YAG (Y₃Al₅O₁₂), nickel substitutional on yttrium (Ni_Y); r2SCAN (remark: this charge state isn't settled); on-site magnetic moment of Ni in the +2 charge state, integrated over the PAW sphere 0.95 μ_B
short-circuited Pt(111)/wurtzite Al₀.₆₇Sc₀.₃₃N(0001)/Pt(111) capacitor, 8 cation planes thick, ordered alloy with zigzag chains of the rarer cation, fcc Pt strained to fit the film, abrupt single-domain model, with Ga in place of all the outermost cations at its top interface, polarized toward the top interface; PBEsol on r2SCAN+rVV10 geometries (remark: not checked against measurements); out-of-plane electric field Ez inside the film (negative if antiparallel to P) 2.6 MV/cm
OH-terminated α-cristobalite SiO₂(101) with 4.9 OH nm⁻² as single silanols, reaction O-In(NMe2)2* + NH3 → O-In(NH2)(NMe2)* + HNMe2 (co-reactant's ligand exchange; following O-H* + In(NMe2)3 → O-In(NMe2)2* + HNMe2; the grafted In is bonded to one O and one OH of the surface), lateral cell size 1.63 nm²; HSE06-D3(BJ)//r2SCAN+rVV10 with a CCSD(T) cluster correction (remark: r2SCAN+rVV10 missed its lab check on barriers; a barrierless path may exist; a higher saddle may lie on the way; a lower path may exist; the saddle covers only a later part of the step; the starting surface has a lower form); activation energy from the adsorbed state 0.42 eV; energy of the transition state with respect to the infinitely separated reactants -0.42 eV
the aqueous cleavage of the Si-N bond of SiF2-NH in the ring SiF2NH(SiH2NH)3 (a cluster model of silicon nitride) by H3PO4, 3 further explicit waters, etchant at 1 mol/L, associative path; ωB97M-V/C-PCM//B3LYP-D4 (remark: this method missed its lab check; ωB97M-V's Si-N barriers are far below those from measured etch rates); maximum Gibbs energy rise from the reactants or any minimum to a later transition state at 25 °C 51.7 kJ mol⁻¹; log10 of the pseudo-first-order Eyring rate constant per bond in s⁻¹ at 25 °C and 1 mol/L etchant 3.7
2H-MoS₂ (P6₃/mmc), vacancy–oxygen complex (v_Mo–O_S), 2H polytype, at the measured lattice, charge -2, C1 symmetry, local vibrational mode: the only one found about its light atoms; r2SCAN (remark: the structure may be metastable in r2SCAN); isotopic shift in harmonic frequency when the defect's ¹⁶O is replaced by ¹⁸O -29.9 cm⁻¹
gaseous ReOF4, name: tetrafluorooxorhenium; G0W0@ωB97X-D3(BJ)//ωB97X-D3(BJ) (remark: not checked against measurements); negative of the energy of occupied level 13 relative to vacuum, counted from the highest, degenerate levels grouped 18.7 eV; negative of the energy of occupied level 14 relative to vacuum, counted from the highest, degenerate levels grouped 31.6 eV; negative of the energy of occupied level 15 relative to vacuum, counted from the highest, degenerate levels grouped 37.2 eV; negative of the energy of occupied level 16 relative to vacuum, counted from the highest, degenerate levels grouped 37.8 eV
bimolecular gas-phase addition step H₂S + RuOF₄ → Ru(OH)(SH)F₄; ωB97X-D3(BJ) (remark: spin-contaminated); standard entropy of activation at 298 K (p° = 1 bar) on the triplet surface with respect to infinitely separated reactants -130.1 J/(mol K); ZPE term in the triplet-channel enthalpy barrier referenced to infinitely separated reactants -4.3 kJ mol⁻¹
entrance-channel complex of the gas-phase abstraction reaction Al(N(CH₃)₂)3 + O -> Al(CH₃NCH₂)(N(CH₃)₂)2 + OH, multiplicity = 3; ωB97X-D3(BJ); scissile C–H bond distance 1.10 Å; C-H MBO (bond broken on reaction) 0.94; distance between the O and H atoms that become bonded in the reaction 2.64 Å; Mayer bond order of the O–H bond formed in the reaction 0.00
Fe-substituted wurtzite AlN (8.33% cation-site substitution), 0 GPa, Al₄₄Fe₄N₄₈ quasirandom supercell, single configuration; r2SCAN+rVV10; density ρ 3.438 g/cm^3; effective polar-mode frequency perpendicular to the c-axis 665 cm⁻¹; effective polar-mode frequency along the c-axis 608 cm⁻¹
Mo₃Al (Pm-3n), lanthanum substitutional on aluminum (La_Al), element-rich limits at μi = μi(pure element) or where a vacancy formation energy reaches zero, other compounds neglected; r2SCAN (remark: not checked against measurements); La impurity formation energy in the Mo-rich limit, referenced to bulk La 4.65 eV; La impurity formation energy in the Al-rich limit, referenced to bulk La 5.68 eV
ordered Ga₀.₇₅Al₀.₂₅P (P-43m), iridium substitutional on aluminum (Ir_Al), ordered alloy, under the most favorable growth conditions for the defect, Δμ_Ir = -1.21 eV and Δμ_Al = -0.86 eV relative to the elemental phases; r2SCAN with HSE06 band edges (remark: a lower state may be missing; not checked against measurements); defect formation energy of the +1 charge state for EF at the valence band edge 1.85 eV; defect formation energy of the 0 charge state for EF at the valence band edge 2.97 eV
3C-SiC, platinum interstitial (Ptᵢ), q = +2; HSE06 (remark: from a small supercell, whose images affect the defect strongly); Pt self-force constant along the softest principal axis 16.0 eV/Å²; middle eigenvalue of the on-site force-constant matrix of Pt 32.8 eV/Å²; on-site IFC of Pt (stiffest axis) 42.2 eV/Å²
hexagonal La2O3 (P-3m1), Mn on La's site, charge +2, spin 1, about C3v symmetry, nucleus: La with 7 O at 2.35 to 2.73 Å, 4.03 Å from the atom with the most spin, mean of 6 alike; DD-PBE0 on HSE06 geometries; Voronoi spin population of the atom 0.000 electrons
amorphous In-Ga-Zn oxide (In:Ga:Zn = 4:1:1), In atom (with a share of the trapped electrons; neighbours O at 2.14, 2.26, 2.31 and 2.35 Å; nearest metal In at 3.37 Å; 4.13 Å from the defect) at interstitial H (charge -1; as a hydroxyl; nearest metals Zn at 2.3 Å, In at 2.6 Å, In at 2.6 Å, Zn at 2.9 Å and In at 3.0 Å); r2SCAN (remark: not checked against measurements; a learned potential made the glass; it may ionize in a larger cell; metals trap two of the electrons, and in HSE06 such forms are almost never as stable as charge +1; without the cell's charged background, about 0.2 eV higher per unit of positive charge; with the core hole its sign may differ); initial-state contribution to the In 1s binding energy shift from the average over In atoms in the defect-free film 0.10 eV; initial-state ΔBE(In 1s) vs. the same atom without the defect -0.10 eV
an extra Ge atom in amorphous ZrO2, charge 0, mean over cells' lowest sites; r2SCAN (remark: this method missed its lab check; a learned potential made the glass; charge or spin leaves the guest in some cells); shortest interatomic distance from Ge 1.90 Å
bare θ-TaN(0001), Ta termination, ordered monolayer of the phosphonic acid C10H6F17O3P (R-PO(OH)2 → RPO3H* + ½ H2, R = 1H,1H,2H,2H-perfluorodecyl), grafting density 2.69 molecules/nm², 1 per simulation cell; BEEF-vdW on rev-vdW-DF2 geometries (remark: this kind of calculation missed its lab check; such changes were mostly too negative; a packing that reacted further is lower, so the layer may not last); work function change upon coating -1.75 eV
polar orthorhombic (Pca21) Hf0.5Zr0.5O2 with Ag on 6.25% of the cation sites and compensating vacancies on 4.69% of the O sites, stress-free, one quasi-random Hf15Zr15Ag2O61 cell; r2SCAN (remark: not checked against measurements); mean high-frequency relative permittivity 4.84
reaction Cu(hfac)(vtms)* → Cu(hfac)* + vtms* on Al/Cu-terminated η2-CuAl(001) (axes b < c < a), hfac: hexafluoroacetylacetonate, vtms: vinyltrimethylsilane, SiC5H12; r2SCAN+rVV10//rev-vdW-DF2 (remark: the same calculation in rev-vdW-DF2 missed its lab check; it probably has a faster way to split; only an estimate, as no saddle converged); activation energy (Ea) relative to the adsorbed reactant state 0.68 eV; transition-state energy referenced to the vapour-phase reactant -3.31 eV
Pb diffusion along the coincidence-site-lattice interface between Rh(111) and Al-terminated α-Al₂O₃(0001), lattices matched 3:1 by surface cells, in-plane rotation 30°, Al₂O₃ lattice strained to fit by -2.2% and -2.2%; r2SCAN (remark: this method missed its lab check; an idealized interface; the cell's two interfaces act on each other across the thin layer); diffusion barrier of the Pb_RhV_Rh pair along [-101] 1.94 eV; diffusion barrier of the Pb_RhV_Rh pair along [1-21] 1.94 eV
bare W(110), ordered monolayer of the phosphonic acid C11H23O3P (R-PO(OH)2 → RPO3H* + ½ H2, R = undec-10-enyl), 4.04 molecules per nm², 2 per cell; rev-vdW-DF2; total number of gauche linkages in the tails 0 per cell; average number of bonds formed with the substrate 3 per molecule; average O–W bond length (molecule–surface) 2.31 Å
a single Pb adatom on Hf(0001); transition-state theory on RPBE with PBEsol's prefactor (remark: the same calculation in r2SCAN+rVV10 missed its lab check on barriers; the slab's magnetism may be an artefact; only a scale, as the barrier is under 3 kT); hop frequency per pathway in the easiest direction at 250 °C 7.8e+10 s⁻¹; hop frequency per pathway in the easiest direction at 400 °C 1.4e+11 s⁻¹
short-circuited Pt(111)/wurtzite AlN(0001)/Pt(111) capacitor, 8 cation planes thick, fcc Pt strained to fit the film, abrupt single-domain model, with 1/3 N removed and 1/3 O added for each outermost cation at its top interface, polarized toward the top interface; TASK on r2SCAN+rVV10 geometries (remark: not checked against measurements; an electrode reconstructed); out-of-plane electric field Ez inside the film (negative if antiparallel to P) -5.1 MV/cm
a bilayer of HfSSe (S-Hf-Se from the bottom) on GaSe in AbbA BaC stacking, sites lettered from the bottom, anions in capitals, strained to a common lattice; rev-vdW-DF2 (remark: not checked against measurements); electrostatic potential jump from the vacuum below to the vacuum above -74.0 mV; ω_shear (rigid layers) 11.0 cm⁻¹; interlayer breathing frequency ωLB in the rigid-layer model 26.5 cm⁻¹
In-O bond breaking by H₂O₂(aq), without O-O scission, in In₂O₃ modeled as an In(OH)F(H₂O)-OIn(OH)₂(H₂O) cluster, 3 added explicit waters, c(etchant) = 1 mol/L, via initial addition of the new group to the metal; LC-ωPBE-D3(BJ)/SMD//B3LYP-D4 (remark: this method missed its lab check; the metal has fewer neighbors than in many solids, so may react far more easily than its film; the metal may hold too few waters; ωB97M-V's barriers on metals are below measured ones; forms with a further bridge, which can be much lower, were left out); Gibbs energy of activation at 25 °C taken as the largest increase from the reactants or any preceding minimum on or off the reaction path 43.0 kJ mol⁻¹; log10 of the pseudo-first-order Eyring rate constant per bond in s⁻¹ at 25 °C and 1 mol/L etchant 5.3
Sc at the Σ5 (001) twist grain boundary in bcc Mo, solute concentration at the boundary of 1 atom/0.99 nm²; PBEsol (remark: only its sign in r2SCAN was checked against measurements); solute-induced change in the work of separation per solute atom in the Rice-Wang model, solute staying where cleavage leaves it (negative = embrittling) -1.07 eV
fluorinated monoclinic HfO2(001), with 7.6 bridging F per nm², O atom (bonded to N, and to Hf of the surface) of intact adsorbed N2O, coverage 0.95 per nm²; r2SCAN ΔSCF on r2SCAN+rVV10 geometries (remark: not checked against measurements; one of several forms of this termination; the surface is metastable, as it has a lower form); ΔBE(O 1s) vs. O bonded to N in N₂O(g) -0.24 eV; O 1s binding-energy shift excluding final-state relaxation, relative to O bound to N in gaseous N₂O 1.32 eV; final-state effect on the O 1s core-electron binding energy shift from O bonded to N in gaseous N₂O -1.56 eV
initially bare Si(100), with buckled dimers (p(2×2)), after adsorbing 13.5 I per nm², 1.18 nm² cell; r2SCAN+rVV10 (remark: a rebuilt layer, which a real surface needn't reach); Bader charge before modification (mean), lifted surface Si bonded to 3 added I -0.35 e; average Bader atomic charge after the modification, for lifted surface Si bonded to 3 of the added I 1.31 e
a-InGaZnO (In:Ga:Zn = 2:1:3), Zn atom (bonded to 4 O; 3.10 Å from the defect) at an O vacancy holding one H (charge -1; as H on metal; the missing O was bonded to 3 In and 1 Zn; nearest metals In at 2.0 Å, Zn at 2.4 Å, In at 2.4 Å, In at 2.5 Å and Zn at 2.9 Å); LAK on r2SCAN geometries (remark: such values missed their lab check; a learned potential made the glass; metals trap two of the electrons, and in HSE06 such forms are almost never as stable as charge +1; includes a lasting rearrangement of the glass); electric quadrupole interaction constant C_Q(⁶⁷Zn) 31.2 MHz
polar orthorhombic Hf₀.₅Zr₀.₅O₂ (space group Pca2_1) with 12.5% of the cations replaced by La and 6.25% by Mo, stress-free, single Hf₁₃Zr₁₃La₄Mo₂O₆₄ special quasirandom structure, collective polarization reversal through the Pbcm intermediate with oxygen crossing the cation planes; LDA (remark: not checked against measurements); polarization switching barrier 147.8 meV per formula unit; energy of the switched state relative to the initial state, with the dopant sites unchanged 4.2 meV per formula unit; spontaneous polarisation along c, taken as half the switched charge 74.8 μC/cm2
Ge(110) with H termination away from the reaction site, reaction GeH3SiH3(g) → GeH2SiH3* + H* (dissociative adsorption) at two bonded surface atoms (bare Ge and bare Ge), lateral cell area of 1.36 nm²; transition-state theory on HSE06-D3(BJ)//r2SCAN+rVV10 (remark: r2SCAN+rVV10 missed its lab check on barriers); lg(r/s⁻¹) per free surface site, gas → TS, 1 Torr, 300 °C 0.3; lg(r/s⁻¹) per free surface site, gas → TS, 1 Torr, 400 °C 0.5; lg(r/s⁻¹) per free surface site, gas → TS, 1 Torr, 500 °C 0.7; log10 of the rate coefficient in s⁻¹ for crossing the barrier out of the adsorbed state at 300 °C 6.3; log10 of the rate coefficient in s⁻¹ for crossing the barrier out of the adsorbed state at 400 °C 7.2; log10 of the rate coefficient in s⁻¹ for crossing the barrier out of the adsorbed state at 500 °C 7.9
short-circuited Ru(0001)/Hf₀.₅Zr₀.₅O₂(111)/Ru(0001) capacitor with a polar Pca2_1 film, 6 cation planes thick, ordered alloy, hcp Ru strained to fit the film, abrupt single-domain model, polarization counted from cubic fluorite, with Sc in place of all the outermost cations and 1/2 O removed for each outermost cation at its top interface; LDA on r2SCAN+rVV10 geometries (remark: not checked against measurements); change in mean electron barrier of both interfaces on polarization reversal (Pup − P_down) -0.10 eV; Eup − E_down per unit area -0.08 J m⁻²
Ta₂O₅ in the amorphous state, reaction Ta-O + HCl → Ta-Cl + H-O of one molecule with one Ta-O bond, unreacted molecule adjacent to a 2.01 Å bond picked for a low-energy TS, target Ta 5-fold coordinated by O, leaving O 3-fold by Ta at 100° and 141° to the bond; r2SCAN+rVV10 (remark: a learned potential made the glass); distance of the departing oxygen atom from the attacked tantalum atom 2.01 Å; Ta···Cl separation of the attacked centre and the guest molecule's Cl 3.04 Å; distance between the Cl of the molecule and the transferred H 1.30 Å; interatomic distance between the departing O and the migrating H 2.38 Å